PBEsol ΔSCF on r2SCAN geometries run on cubic gallium arsenide, pair made of a C atom occupying an As lattice site and an interstitial H atom, charge 0, atom: C with 1 H at 1.11 Å and 3 Ga at 2.03 to 2.04 Å, part of the defect (remark: such values missed their lab check; one k-point can split like atoms by about 0.3 eV) finished: C 1s binding energy minus that of carbon substituting for arsenic in charge state -1 = 0.23 eV
PBEsol ΔSCF on r2SCAN+rVV10 geometries run on pristine (0001) facet of β-phase Si3N4, C atom (bonded to 3 H and N; 2.0 Å above the adsorbate-free surface's top heavy atom) of intact adsorbed SiMe3(NMe2), adsorbed at an areal density of 0.67/nm² (remark: not checked against measurements; the surface is metastable, as it has a lower form; at best metastable, as a reacted form is lower) finished: C 1s core-level shift (CLS) from the C site with 3 H and one N as nearest neighbors in an isolated DMATMS molecule = 0.21 eV
PBEsol ΔSCF on r2SCAN+rVV10 geometries run on a-SiO2 (4.1 OH/nm²), C atom (in C4H10AlO; bonded to 3 H and C; one of 2 alike) of reacted AlMe2(OiPr) (split into C4H10AlO (on O) and CH3 (on Si)), adsorbed at an areal density of 0.69/nm² (remark: not checked against measurements; one small patch, and a learned potential made the glass; the surface is metastable, as it has a lower form; other products may be lower) finished: C 1s binding energy shift relative to C bonded to 3 H and C in gas-phase AlMe2(OiPr) = -0.03 eV
RPBE ΔSCF on r2SCAN+rVV10 geometries run on (2×2) phase of fcc-site O on Ir(111) at 1/4 ML coverage, C atom (in C2F3O2; bonded to 3 F and C) of reacted CF3COOH (split into C2F3O2 (on Ir) and H (on O)), adsorbed at an areal density of 0.98/nm² (remark: not checked against measurements; other products may be lower) finished: C 1s core-level shift relative to C bonded to 3 F and one C in gas-phase CF3COOH after adding the work function of the adsorbate-free surface = -1.67 eV
r2SCAN ΔSCF on r2SCAN+rVV10 geometries run on bare Si(100) in the p(2×2) buckled-dimer reconstruction, C atom (bonded to H and 2 C; one of 3 alike) of intact adsorbed aniline, adsorbed at an areal density of 0.85/nm² (remark: not checked against measurements; less sure, as electrons probably drifted into a level that the hole pulls down) finished: core-level C 1s binding-energy shift (relative to C bonded to H and 2 C in gaseous aniline, 1.39 and 1.39 Å from its heavy neighbours) = -0.50 eV, final-state (screening) part of the C 1s shift (relative to C bonded to H and 2 C in gaseous aniline, 1.39 and 1.39 Å from its heavy neighbours) = -1.89 eV
HSE06 ΔSCF on r2SCAN+rVV10 geometries run on Si0.5Ge0.5(100)-2×1 with 1 ML of H (one on every dimer atom), C atom (in C5H13AlO; bonded to 3 H and Al; one of 2 alike) of reacted AlMe2(OiPr) (inserted into a surface Ge-Si bond), adsorbed at an areal density of 0.82/nm² (remark: not checked against measurements; one random arrangement of the alloy; other products may be lower) finished: C 1s binding energy shift relative to C bonded to 3 H and Al in gas-phase AlMe2(OiPr) = -1.61 eV
PBEsol ΔSCF on HSE06 geometries run on SiO2/4H-SiC(11-20), C atom (bonded to 4 Si at 1.83 to 1.91 Å; 1.9 Å from the defect's centre; 2.3 Å into the 4H-SiC from the interface) at a Si dangling bond (backed by three C) (charge -1; 0.6 Å into the 4H-SiC from the interface) in a stack (remark: atoms' shifts narrowly missed their lab check; one small model of the interface) finished: C 1s binding energy shift with respect to the same atom without the defect = -0.91 eV, initial-state component of the C 1s CLS vs. the same atom in the defect-free cell = -0.79 eV, C 1s ΔBE, final-state part (with defect minus without, same atom) = -0.12 eV
HSE06 ΔSCF on r2SCAN+rVV10 geometries run on clean (0001)-oriented α-Al2O3 surface, C atom (bonded to H and 2 C) of intact adsorbed hexafluoroacetylacetone (enol), adsorbed at an areal density of 0.73/nm² (remark: not checked against measurements; at best metastable, as a reacted form is lower; a bond of the surface opens) finished: C 1s XPS chemical shift with respect to gaseous hfacH (C bonded to H and 2 C) = -1.66 eV
PBEsol ΔSCF on r2SCAN+rVV10 geometries run on Ru(0001), with a quarter layer of O in hcp hollows (2×2), C atom (in CO; bonded to O, and to Ru of the surface) of the adsorbed product of the step Ru(dmbd)(CO)3 → Ru(dmbd)(CO)2* + CO* (dmbd = 2,3-dimethylbutadiene), coverage 0.99 per nm² (remark: not checked against measurements; the product may have lower forms) finished: C 1s core-level shift (work function of the adsorbate-free surface added) with respect to C bound to O and Ru in gaseous Ru(dmbd)(CO)3 = -2.04 eV
RPBE ΔSCF on r2SCAN+rVV10 geometries run on Mo(110) with half a monolayer of O adsorbed at three-fold hollows in a (2×1) pattern, C atom (bonded to 2 O, and to 2 Mo of the surface) of intact adsorbed CO2, adsorbed at an areal density of 0.89/nm² (remark: not checked against measurements) finished: C 1s BE shift from C with 2 bonded O neighbors in CO2 vapor (WF of the adsorbate-free surface added) = -6.25 eV
r2SCAN ΔSCF on r2SCAN+rVV10 geometries run on a-InGaZnO4 (6.9 OH/nm²), C atom (in C6H18N3Ti; bonded to 3 H and N; one of 6 alike) of the adsorbed product of the step O-H* + Ti(NMe2)4 → O-Ti(NMe2)3* + HNMe2, adsorbed at an areal density of 0.86/nm² (remark: not checked against measurements; one small patch, and a learned potential made the glass; the surface is metastable, as it has a lower form; the product may have lower forms) finished: C 1s core-level shift with respect to C bound to 3 H and N in gaseous Ti(NMe2)4 = -0.66 eV, initial-state part of the C 1s shift (relative to C bonded to 3 H and N in gaseous Ti(NMe2)4) = 0.22 eV, final-state (screening) part of the C 1s shift (relative to C bonded to 3 H and N in gaseous Ti(NMe2)4) = -0.88 eV
HSE06 ΔSCF on r2SCAN+rVV10 geometries run on bare β-Ga2O3(010), C atom (in C2H6N; bonded to 3 H and N; one of 2 alike) of the adsorbed product of the step SiMe3(NMe2) → SiMe3* + NMe2*, coverage 0.73 per nm² (remark: not checked against measurements; the surface is metastable, as it has a lower form; the product may have lower forms) finished: C 1s core-level shift (CLS) from the C site with 3 H and one N as nearest neighbors in an isolated DMATMS molecule = -0.06 eV